Crystal; Case; Functional; Remark; Result
bare Si(100), with buckled dimers (p(2×2)); "surface Si atom (bonded to 2 Si, and to Cl and P of the adsorbate; 0.1 Å below the adsorbate-free surface's top heavy atom) beside reacted PCl3 (split into P (on Si) and 3 × Cl (on Si)), coverage 0.85 per nm²"; r2SCAN ΔSCF on r2SCAN+rVV10 geometries; "its lab check passed, but had no case like this; other products may be lower"; "Si 2p3/2 BE (vs. E_vac of the adsorbate-free surface, one-point calibration to experiment) 105.34 eV; XPS chemical shift of Si 2p3/2 from the substrate component 1.09 eV; Si 2p3/2 core-level shift excluding final-state screening, relative to the same line of the substrate 0.87 eV; final-state (screening) contribution to the Si 2p3/2 binding energy shift from the substrate line 0.22 eV"
bare Pnma-NiSi(010) (shortest cell edge along b); "surface Si atom (bonded to H, 4 Ni and Si; 0.1 Å above the adsorbate-free surface's top heavy atom) beside reacted H2S (split into SH (on Si) and H (on Si)), coverage = 0.89/nm2"; RPBE ΔSCF on r2SCAN+rVV10 geometries; "its lab check passed, but had no case like this; the thin slab distorts; the surface is metastable, as it has a lower form; other products may be lower"; "binding energy of the Si 2p3/2 photoemission line (zero at the Fermi level, calibrated using one measured line) 99.23 eV; XPS chemical shift of Si 2p3/2 from the substrate component -0.45 eV"
amorphous SiO2 bearing 4.1 silicon-bound CH3 groups per square nanometer; "surface Si atom (bonded to 4 O, and to O of the adsorbate; 3.3 Å below the adsorbate-free surface's top heavy atom) beside intact adsorbed Hf(OMe)4, coverage = 0.69/nm2"; r2SCAN ΔSCF on r2SCAN+rVV10 geometries; "its lab check passed, but had no case like this; one small patch, and a learned potential made the glass"; "Si 2p3/2 BE (vs. E_vac of the adsorbate-free surface, one-point calibration to experiment) 108.38 eV; XPS chemical shift of Si 2p3/2 from the substrate component 0.29 eV; Si 2p3/2 core-level shift excluding final-state screening, relative to the same line of the substrate 0.57 eV; final-state (screening) contribution to the Si 2p3/2 binding energy shift from the substrate line -0.28 eV"
a-Si3N4 with 4.3 NH2 sites and 4.3 NH sites per nm² of surface; "surface Si atom (bonded to 4 N, and to N of the adsorbate; 1.7 Å below the adsorbate-free surface's top heavy atom) beside intact adsorbed HNMe2, coverage = 0.86/nm2"; r2SCAN ΔSCF on r2SCAN+rVV10 geometries; "its lab check passed, but had no case like this; one small patch, and a learned potential made the glass; the surface is metastable, as it has a lower form"; "Si 2p3/2 BE (vs. E_vac of the adsorbate-free surface, one-point calibration to experiment) 105.40 eV; XPS chemical shift of Si 2p3/2 from the substrate component 0.17 eV; Si 2p3/2 core-level shift excluding final-state screening, relative to the same line of the substrate 0.22 eV; final-state (screening) contribution to the Si 2p3/2 binding energy shift from the substrate line -0.05 eV"
clean CoSi2(111) surface with Si–Co–Si trilayer termination; "surface Si atom (bonded to H, 3 Co and 3 Si, and to Si of the adsorbate; 0.1 Å below the adsorbate-free surface's top heavy atom) beside reacted SiHCl3 (split into Cl2Si (on Co and Si), H (on Si) and Cl (on Co and Si)), coverage = 0.91/nm2"; PBEsol ΔSCF on r2SCAN+rVV10 geometries; "its lab check passed, but had no case like this; other products may be lower"; "binding energy of the Si 2p3/2 photoemission line (zero at the Fermi level, calibrated using one measured line) 99.60 eV; XPS chemical shift of Si 2p3/2 from the substrate component 0.02 eV"
Mo(110)-(2×1) with 0.5 ML of O in threefold hollow sites; Si atom (bonded to 3 C and Cl) of intact adsorbed SiMe3Cl, coverage = 0.89/nm2; r2SCAN ΔSCF on r2SCAN+rVV10 geometries; "its lab check passed, but had no case like this; at best metastable, as a reacted form is lower"; binding energy of the Si 2p3/2 photoemission line (zero at the Fermi level, calibrated using one measured line) 101.42 eV
bare α-Al2O3(0001); "Si atom (in C3H9Si; bonded to 3 C, and to O of the surface) of the adsorbed product of the step SiMe3Cl → SiMe3* + Cl*, coverage 0.73 per nm²"; PBEsol ΔSCF on r2SCAN+rVV10 geometries; "its lab check passed, but had no case like this; the product may have lower forms"; Si 2p3/2 BE (vs. E_vac of the adsorbate-free surface, one-point calibration to experiment) 105.90 eV